When ScYCs₂Se₄ in P3̄m1 ((112̄0)-plane biaxial strain: +1.2%) is calculated with HSE06, the perpendicular strain ε⊥ along the (112̄0) normal is -0.746 %.